low-density amorphous InGaZnO₄ (4.75 g/cm³), H that isn't a hydroxyl's at an O vacancy holding one H (charge 0; with one electron trapped on metals); LAK on r2SCAN geometries (remark: not checked against measurements; a learned potential made the glass; such forms are almost never the stable ones; some sites may ionize in a larger cell; some sites have a separate and much higher structure than the next lower charge's); isotropic part of the hydrogen-1 hyperfine tensor averaged over 25 sites 37 MHz; lowest ¹H A_iso among 25 sites 2.0 MHz; max. a_iso(¹H) over 25 sites 176 MHz; standard deviation (1σ) of the ¹H isotropic hyperfine coupling constant over 25 sites 47 MHz; mean isotropic hyperfine coupling constant of ¹H over the 5 sites bonded to 2 In 64 MHz